DFT results

Hf<sub>0.5</sub>Zr<sub>0.5</sub>O<sub>2</sub> + 6.25 at.% Zn (cation basis), orthorhombic Pbca, antipolar, with 3.12% of O sites empty to balance the dopant charge, relaxed lattice parameters and positions (zero stress), one Hf<sub>15</sub>Zr<sub>15</sub>Zn<sub>2</sub>O<sub>62</sub> SQS, no configurational averaging by DFT (LDA) (remark: not checked against measurements) => computed E<sub>g</sub> (counting any defect levels) 3.63 eV
Y-doped wurtzite Zn<sub>0.67</sub>Mg<sub>0.33</sub>O with Y on 8.33% of cation sites and charge-compensating vacancies on 4.17% of cation sites, relaxed lattice parameters and positions (zero stress), one Zn<sub>26</sub>Mg<sub>16</sub>Y<sub>4</sub>O<sub>48</sub> SQS, no configurational averaging by hybrid DFT (HSE06) (remark: this method missed its lab check) => computed E<sub>g</sub> (counting any defect levels) 3.10 eV
tetragonal (P42/nmc) ZrO2 with Al on 9.38% of the cation sites and V on 9.38% of the cation sites, stress-free, one quasi-random Zr26Al3V3O64 cell by hybrid DFT (HSE06) (remark: not checked against measurements; the tetragonal cell is distorted, and is tetragonal only on average) => computed E<sub>g</sub> (counting any defect levels) 3.89 eV
Sc/P co-substituted Pca2₁ HfO<sub>2</sub> (Sc on 9.38% of cation sites, P on 9.38% of cation sites), relaxed lattice parameters and positions (zero stress), one Hf<sub>26</sub>Sc<sub>3</sub>P<sub>3</sub>O<sub>64</sub> SQS, no configurational averaging by hybrid DFT (HSE06) (remark: not checked against measurements) => computed E<sub>g</sub> (counting any defect levels) 5.58 eV
wz-AlN with a cation-site Sc concentration of 16.7%, (0001) layer biaxially strained by +2%, one Al<sub>40</sub>Sc<sub>8</sub>N<sub>48</sub> quasirandom cell, no configurational averaging by DFT (LDA) (remark: the same calculation in HSE06 missed its lab check) => computed E<sub>g</sub> (counting any defect levels) 3.30 eV
wz-Ga<sub>0.75</sub>Sc<sub>0.25</sub>N with a cation-site Gd concentration of 12.5%, relaxed lattice parameters and positions (zero stress), one Ga<sub>30</sub>Sc<sub>12</sub>Gd<sub>6</sub>N<sub>48</sub> SQS, no configurational averaging by HSE06 on r²SCAN+rVV10 geometries (remark: this method missed its lab check; 4f levels left out) => computed E<sub>g</sub> (counting any defect levels) 3.38 eV
perovskite (CaTiO<sub>3</sub>)_8 containing 1 substitutional Mg at Ca positions, stress-free, space group Pm by HSE06 on r²SCAN+rVV10 geometries (remark: not checked against measurements) => computed E<sub>g</sub> 3.97 eV
Y-substituted polar orthorhombic ZrO<sub>2</sub> with Y on 6.25% of cation sites and 1.56% of the O sites vacant to compensate it, -3% biaxially strained (001) film, disorder represented by a single Zr<sub>30</sub>Y<sub>2</sub>O<sub>63</sub> SQS, concerted polarization flip along the tetragonal pathway by HSE06 on r²SCAN+rVV10 geometries => computed E<sub>g</sub> (at the transition state) 5.09 eV
antipolar orthorhombic (Pbca) ZrO2 with La on 3.12% of the cation sites, Al on 3.12% of the cation sites and compensating vacancies on 1.56% of the O sites, stress-free, one quasi-random Zr30LaAlO63 cell by HSE06 on r²SCAN+rVV10 geometries (remark: not checked against measurements) => computed E<sub>g</sub> (counting any defect levels) 5.16 eV
Y-substituted polar orthorhombic Hf<sub>0.5</sub>Zr<sub>0.5</sub>O<sub>2</sub> with Y on 6.25% of cation sites and 1.56% of the O sites vacant to compensate it, (111) layer biaxially strained by +3%, one Hf<sub>15</sub>Zr<sub>15</sub>Y<sub>2</sub>O<sub>63</sub> quasirandom cell, no configurational averaging by DFT (r2SCAN) (remark: not checked against measurements) => computed E<sub>g</sub> (counting any defect levels) 3.95 eV
Sr<sub>5</sub>Ti<sub>4</sub>O<sub>13</sub> member of the Ruddlesden-Popper homologous series, (001) film clamped to the lattice of SrMoO3, space group Cmc21 by HSE06 on r²SCAN+rVV10 geometries (remark: not checked against measurements) => computed E<sub>g</sub> 3.53 eV
perovskite SrTiO3 with 1 Zr for Ti in 4 formula units, stress-free, space group P1 by DFT (LDA) (remark: not checked against measurements) => computed E<sub>g</sub> 2.10 eV
orthorhombic HfO<sub>2</sub> (Pca21, No. 29) with 6.25% of its cations replaced by Al, one (001) cation plane being filled before the adjacent one is started, and 1.56% of its O sites left vacant to balance the charge, Hf<sub>30</sub>Al<sub>2</sub>O<sub>63</sub> simulation cell under stress-free conditions, homogeneous 180° switching through the Pbcm structure with oxygen crossing the metal-atom planes by HSE06 on r²SCAN+rVV10 geometries => computed E<sub>g</sub> (at the transition state) 5.54 eV
polar o-ZrO<sub>2</sub> with 6.25% of the cations replaced by Si, (001) epitaxial film, biaxial strain of -2%, alloy modelled by one Zr<sub>30</sub>Si<sub>2</sub>O<sub>64</sub> SQS, spatially uniform switching by oxygen transit through the metal planes, via Pbcm by HSE06 on r²SCAN+rVV10 geometries => computed E<sub>g</sub> (at the transition state) 5.40 eV
layered hexagonal (held flat) ZnO with Mg on 66.7% of the cation sites, clamped to the wurtzite phase's (0001) plane at 0% biaxial strain, one quasi-random Mg32Zn16O48 cell by r²SCAN+rVV10 (remark: the same calculation in HSE06 missed its lab check) => computed E<sub>g</sub> (counting any defect levels) 3.11 eV
baddeleyite-type TiO2 with 3 Zr for Ti in 8 formula units, single quasirandom supercell with P1 symmetry at zero stress by HSE06 on r²SCAN+rVV10 geometries (remark: not checked against measurements; the baddeleyite-type cell's phonons weren't tested) => computed E<sub>g</sub> 4.27 eV